Simulation summary

Formula  Symmetry  Method  Elastic constant C<sub>11</sub> [GPa]  Elastic constant C<sub>12</sub> [GPa]  Elastic constant C<sub>13</sub> [GPa]  Elastic constant C<sub>22</sub> [GPa]  Elastic constant C<sub>23</sub> [GPa]  Elastic constant C<sub>33</sub> [GPa]
Rb<sub>2</sub>GeB<sub>4</sub>O<sub>9</sub>  P2<sub>1</sub>  DFT (r2SCAN)  68.0  35.0  14.1  61.5  38.6  61.6